{"compound": "CrMnP2S6", "space_group": "C2", "system": "+1.5% biaxial strain in the (001) plane, other dimensions held", "method": "vdW-DF", "magnetic moment [Bohr magnetons per atom]": 0.8}
{"compound": "Nb₃VSe₈", "space_group": "P3m1, no. 156", "method": "PBE+D3(BJ)", "magnetic moment [Bohr magnetons per atom]": 0.1}
{"compound": "L12 NiPt3", "space_group": "Pm-3m", "method": "PBEsol", "remark": "not the ground state; doubtful", "magnetic moment [Bohr magnetons per atom]": 0.3}
{"compound": "MnI2", "space_group": "C2/m", "system": "+1.6% uniaxial strain along [010], other dimensions held", "method": "PBE", "magnetic moment [Bohr magnetons per atom]": 0.0}
{"compound": "CoPtNi", "space_group": "Imm2", "system": "+1.5% uniaxial strain along [100]", "method": "PBEsol", "magnetic moment [Bohr magnetons per atom]": 0.9}
{"compound": "Fe₂OSe", "space_group": "Cmmm, no. 65", "system": "+2% biaxial strain in the (001) plane", "method": "PBEsol", "magnetic moment [Bohr magnetons per atom]": 0.0}
{"compound": "Sr₂TiRuO₆", "space_group": "P4/mbm, no. 127", "system": "+2% biaxial strain in the (001) plane, other dimensions held", "method": "WC", "magnetic moment [Bohr magnetons per atom]": 0.2}
{"compound": "CdMnCl₄", "system": "atomically thin sheet, +2% uniaxial strain in its plane, at right angles to a shortest lattice vector", "method": "PBEsol", "magnetic moment [Bohr magnetons per atom]": 0.8}
{"compound": "CaMn₂PAs", "space_group": "P3m1, no. 156", "system": "at 4 GPa", "method": "LDA", "magnetic moment [Bohr magnetons per atom]": 0.1}
{"compound": "MnAuNiGe", "space_group": "F-43m, no. 216", "method": "LDA", "magnetic moment [Bohr magnetons per atom]": 1.0}
{"compound": "CoV₂RuO₆", "space_group": "R3, no. 146", "system": "+2% biaxial strain in the (0001) plane, other dimensions held", "method": "r²SCAN", "remark": "doubtful", "magnetic moment [Bohr magnetons per atom]": 0.5}
{"compound": "Ni₃TeO₆", "space_group": "R3, no. 146", "system": "-3% biaxial strain in the (0001) plane, other dimensions held", "method": "SCAN", "magnetic moment [Bohr magnetons per atom]": 0.2}
{"compound": "Fe₂SiO₄", "space_group": "Fmm2, no. 42", "system": "+6.75% shear strain between [010] and [100]", "method": "PBE", "magnetic moment [Bohr magnetons per atom]": 0.0}
{"compound": "SrNiO₂", "space_group": "Cmcm, no. 63", "system": "spins ferromagnetic", "method": "LDA", "magnetic moment [Bohr magnetons per atom]": 0.1}
{"compound": "VNbO₄", "space_group": "Pmma, no. 51", "method": "PBEsol", "magnetic moment [Bohr magnetons per atom]": 0.3}
{"compound": "CoPd", "space_group": "P-6m2, no. 187", "system": "+1.5% uniaxial strain along [0001], other dimensions held", "method": "PBE", "magnetic moment [Bohr magnetons per atom]": 1.1, "measured": "unstrained CoPd (phase not stated): saturation moment per atom 1.16 μB"}
{"compound": "Mn₂PI", "space_group": "P-6m2, no. 187", "method": "PBE+D2", "remark": "not the ground state", "magnetic moment [Bohr magnetons per atom]": 1.6}
{"compound": "Co₃Pd", "space_group": "P4/mmm, no. 123", "method": "vdW-DF-cx", "magnetic moment [Bohr magnetons per atom]": 1.3}
{"compound": "Ca₂SrIrO₆", "space_group": "Fm-3m, no. 225", "method": "PBEsol", "magnetic moment [Bohr magnetons per atom]": 0.2}
{"compound": "CoNiF₄", "space_group": "Cmmm, no. 65", "method": "PBE", "magnetic moment [Bohr magnetons per atom]": 0.2}
{"compound": "MnFe3", "space_group": "P4/mmm", "method": "PBEsol", "magnetic moment [Bohr magnetons per atom]": 1.7}
{"compound": "Gd₃GeSi", "space_group": "Cmmm, no. 65", "method": "PBE+U", "magnetic moment [Bohr magnetons per atom]": 4.7}
{"compound": "MnAu₂", "space_group": "I4/mmm, no. 139", "system": "+3% biaxial strain in the (001) plane", "method": "PBEsol", "magnetic moment [Bohr magnetons per atom]": 1.3, "measured": "unstrained MnAu2 (I4/mmm): saturation moment per atom 1.16 μB (in a saturating field, field-induced ferromagnetic state, above 20 kOe)"}
{"compound": "Fe₃AuNi₈", "space_group": "Pmmm, no. 47", "method": "PBE", "remark": "doubtful", "magnetic moment [Bohr magnetons per atom]": 1.2}